Relaxed structures from a DFT study of SiClF2 adsorbed on Si-terminated HfSi(210) (axes b < c < a)

They can include metastable forms and reference structures, such as a clean host or a free molecule. Learned potentials proposed many of the starting structures, and made any amorphous part.

A slab (ClF2Hf24Si25), relaxed in rev-vdW-DF2 with the first 20 atoms held:
52
Lattice="11.48 0 0 -4.7718 9.3161 0 0 0 22.5" pbc="T T F"
Si 0.788 1.233 6
Si 4.815 4.577 6
Si -1.598 5.891 6
Si 2.429 9.235 6
Hf 9.566 1.217 6.156
Hf 3.223 2.393 6.156
Hf 7.18 5.875 6.156
Hf 0.837 7.051 6.156
Hf 6.514 2.595 6.669
Hf 0.172 3.771 6.669
Hf 4.129 7.253 6.669
Hf -2.214 8.428 6.669
Si 4.923 0.411 6.825
Si 8.95 3.754 6.825
Si 2.537 5.069 6.825
Si 6.564 8.412 6.825
Si 2.329 3.303 8.543
Si 7.395 4.618 8.543
Si -0.057 7.961 8.543
Si 5.009 9.276 8.543
Hf 2.308 9.286 8.736
Hf 0.736 1.112 8.758
Hf 4.69 4.609 8.767
Hf -1.648 5.774 8.752
Hf 4.035 1.348 9.247
Hf 9.177 2.488 9.245
Hf 1.642 5.993 9.214
Hf 6.801 7.133 9.237
Si 0.071 3.763 9.345
Si -2.313 8.427 9.348
Si 6.463 2.525 9.421
Si 4.081 7.174 9.386
Hf 2.241 3.373 11.179
Hf 7.372 4.561 11.194
Hf -0.165 8.017 11.169
Si 2.521 7.967 11.174
Hf 4.987 9.194 11.203
Si -2.523 6.751 11.333
Si -0.141 2.101 11.357
Si 4.958 3.349 11.384
Hf 1.593 0.106 11.628
Hf -0.802 4.76 11.614
Hf 6.762 1.197 11.824
Hf 4.33 5.958 11.784
Si 9.054 2.599 12.019
Si 1.562 5.892 12.022
Si 6.7 7.206 12.025
Si 3.97 1.228 12.063
Si 4.346 8.664 13.681
F 4.009 6.985 13.906
Cl 7.059 0.227 14.268
F 5.046 8.933 15.107

A slab (ClF2Hf24Si25), relaxed in rev-vdW-DF2 with the first 20 atoms held:
52
Lattice="11.48 0 0 -4.7718 9.3161 0 0 0 22.5" pbc="T T F"
Si 0.788 1.233 6
Si 4.815 4.577 6
Si -1.598 5.891 6
Si 2.429 9.235 6
Hf 9.566 1.217 6.156
Hf 3.223 2.393 6.156
Hf 7.18 5.875 6.156
Hf 0.837 7.051 6.156
Hf 6.514 2.595 6.669
Hf 0.172 3.771 6.669
Hf 4.129 7.253 6.669
Hf -2.214 8.428 6.669
Si 4.923 0.411 6.825
Si 8.95 3.754 6.825
Si 2.537 5.069 6.825
Si 6.564 8.412 6.825
Si 2.329 3.303 8.543
Si 7.395 4.618 8.543
Si -0.057 7.961 8.543
Si 5.009 9.276 8.543
Hf 0.738 1.116 8.75
Hf 4.692 4.627 8.742
Hf -1.651 5.77 8.759
Hf 2.305 9.267 8.766
Hf 4.029 1.335 9.211
Hf 9.187 2.474 9.237
Hf 1.649 6.006 9.249
Hf 6.792 7.146 9.243
Si 0.073 3.771 9.348
Si -2.315 8.421 9.345
Si 6.469 2.517 9.39
Si 4.077 7.182 9.414
Si 4.914 3.304 11.182
Hf 2.225 3.356 11.169
Hf 7.375 4.543 11.199
Hf -0.143 8.029 11.18
Hf 4.983 9.22 11.192
Si -0.144 2.096 11.331
Si -2.524 6.763 11.36
Si 2.571 8.003 11.387
Hf 1.584 0.108 11.611
Hf -0.794 4.764 11.63
Hf 6.72 1.293 11.802
Hf 4.38 5.86 11.804
Si 3.944 1.232 12.007
Si 9.081 2.556 12.032
Si 6.667 7.272 12.011
Si 1.596 5.877 12.071
Si 6.569 4.373 13.684
F 4.932 4.952 13.87
Cl 6.302 2.188 14.321
F 7.117 4.917 15.098

A slab (ClF2Hf24Si25), relaxed in rev-vdW-DF2 with the first 20 atoms held:
52
Lattice="11.48 0 0 -4.7718 9.3161 0 0 0 22.5" pbc="T T F"
Si 0.788 1.233 6
Si 4.815 4.577 6
Si -1.598 5.891 6
Si 2.429 9.235 6
Hf 9.566 1.217 6.156
Hf 3.223 2.393 6.156
Hf 7.18 5.875 6.156
Hf 0.837 7.051 6.156
Hf 6.514 2.595 6.669
Hf 0.172 3.771 6.669
Hf 4.129 7.253 6.669
Hf -2.214 8.428 6.669
Si 4.923 0.411 6.825
Si 8.95 3.754 6.825
Si 2.537 5.069 6.825
Si 6.564 8.412 6.825
Si 2.329 3.303 8.543
Si 7.395 4.618 8.543
Si -0.057 7.961 8.543
Si 5.009 9.276 8.543
Hf 4.684 4.618 8.743
Hf 0.736 1.111 8.762
Hf -1.647 5.77 8.759
Hf 2.303 9.271 8.751
Hf 4.032 1.342 9.225
Hf 1.643 6.008 9.212
Hf 9.179 2.487 9.252
Hf 6.787 7.14 9.251
Si 6.455 2.527 9.352
Si 0.076 3.766 9.359
Si 4.073 7.178 9.407
Si -2.313 8.423 9.351
Hf 2.237 3.35 11.241
Hf 7.387 4.533 11.189
Hf -0.14 8.001 11.164
Hf 4.995 9.198 11.193
Si 4.966 3.309 11.287
Si -2.533 6.745 11.341
Si 2.579 7.987 11.346
Si -0.15 2.081 11.367
Hf 1.603 0.097 11.635
Hf 6.746 1.243 11.625
Hf -0.808 4.75 11.642
Hf 4.349 5.877 11.817
Si 4.028 1.175 12.012
Si 1.547 5.913 11.966
Si 9.044 2.537 12.069
Si 6.672 7.216 12.054
Si 2.595 3.695 13.878
Cl 4.175 5.431 14.308
F 3.346 2.662 14.876
F 1.441 4.285 14.854

A slab (ClF2Hf24Si25), relaxed in rev-vdW-DF2 with the first 20 atoms held:
52
Lattice="11.48 0 0 -4.7718 9.3161 0 0 0 22.5" pbc="T T F"
Si 0.788 1.233 6
Si 4.815 4.577 6
Si -1.598 5.891 6
Si 2.429 9.235 6
Hf 9.566 1.217 6.156
Hf 3.223 2.393 6.156
Hf 7.18 5.875 6.156
Hf 0.837 7.051 6.156
Hf 6.514 2.595 6.669
Hf 0.172 3.771 6.669
Hf 4.129 7.253 6.669
Hf -2.214 8.428 6.669
Si 4.923 0.411 6.825
Si 8.95 3.754 6.825
Si 2.537 5.069 6.825
Si 6.564 8.412 6.825
Si 2.329 3.303 8.543
Si 7.395 4.618 8.543
Si -0.057 7.961 8.543
Si 5.009 9.276 8.543
Hf 4.689 4.626 8.738
Hf 0.738 1.117 8.754
Hf -1.651 5.767 8.762
Hf 2.302 9.27 8.766
Hf 4.027 1.335 9.221
Hf 9.186 2.478 9.243
Hf 1.647 5.998 9.245
Hf 6.79 7.144 9.238
Si -2.314 8.421 9.348
Si 6.462 2.527 9.361
Si 0.073 3.765 9.355
Si 4.072 7.182 9.407
Hf 2.225 3.346 11.174
Si 4.915 3.296 11.209
Hf 7.352 4.533 11.223
Hf -0.144 8.014 11.181
Hf 4.974 9.218 11.186
Si -0.154 2.088 11.346
Si -2.53 6.754 11.363
Si 2.569 7.981 11.373
Hf 1.599 0.112 11.618
Hf -0.804 4.754 11.637
Hf 6.739 1.259 11.668
Hf 4.383 5.869 11.808
Si 3.988 1.22 12.05
Si 6.672 7.294 11.989
Si 9.047 2.554 12.058
Si 1.587 5.863 12.061
Si 6.476 4.492 13.751
F 4.856 5.23 13.862
F 6.061 3.069 14.438
Cl 7.38 5.514 15.332

A slab (ClF2Hf24Si25), relaxed in rev-vdW-DF2 with the first 20 atoms held:
52
Lattice="11.48 0 0 -4.7718 9.3161 0 0 0 22.5" pbc="T T F"
Si 0.788 1.233 6
Si 4.815 4.577 6
Si -1.598 5.891 6
Si 2.429 9.235 6
Hf 9.566 1.217 6.156
Hf 3.223 2.393 6.156
Hf 7.18 5.875 6.156
Hf 0.837 7.051 6.156
Hf 6.514 2.595 6.669
Hf 0.172 3.771 6.669
Hf 4.129 7.253 6.669
Hf -2.214 8.428 6.669
Si 4.923 0.411 6.825
Si 8.95 3.754 6.825
Si 2.537 5.069 6.825
Si 6.564 8.412 6.825
Si 2.329 3.303 8.543
Si 7.395 4.618 8.543
Si -0.057 7.961 8.543
Si 5.009 9.276 8.543
Hf 4.693 4.632 8.734
Hf 0.738 1.117 8.753
Hf -1.65 5.77 8.759
Hf 2.304 9.266 8.771
Hf 4.027 1.332 9.211
Hf 9.187 2.475 9.239
Hf 6.792 7.147 9.244
Si 0.072 3.769 9.349
Hf 1.65 6.005 9.25
Si -2.315 8.42 9.347
Si 6.47 2.513 9.379
Si 4.077 7.183 9.422
Si 4.9 3.298 11.143
Hf 2.217 3.356 11.17
Hf 7.373 4.541 11.188
Hf -0.143 8.03 11.182
Hf 4.981 9.221 11.196
Si -0.146 2.093 11.338
Si -2.525 6.76 11.36
Si 2.573 8.009 11.393
Hf 1.584 0.106 11.613
Hf -0.792 4.764 11.631
Hf 6.713 1.313 11.781
Hf 4.39 5.845 11.813
Si 3.949 1.231 12.022
Si 9.075 2.562 12.04
Si 6.666 7.267 12.017
Si 1.598 5.879 12.071
Si 6.518 4.159 13.638
F 6.229 2.506 13.944
F 4.916 4.818 13.853
Cl 7.329 4.729 15.468
